{"compound": "(110) As1 P1 Sn1 Zn1 surface", "space_group": "#24", "method": "r2SCAN+rVV10", "surface energy [J/m2]": 0.87}